Simulation summary

## Al4CoIrRh2 [R-3m, #166], (11-20) facet, thickness t = 4.2 Å
r2SCAN+rVV10 results
work function φ: 4.9 eV

## Co3Ni [R-3m, #166], (11-20) facet, thickness t = 4.9 Å
DFT-HSE06 results
work function φ: 4.3 eV

## LiNbO3-type LiO3Re, (11-20) facet, thickness t = 10.1 Å
DFT-PBEsol results
work function φ: 4.7 eV

## AuCuSi [F-43m, #216], (110) facet, thickness t = 10.1 Å
DFT-PBEsol results
work function φ: 4.7 eV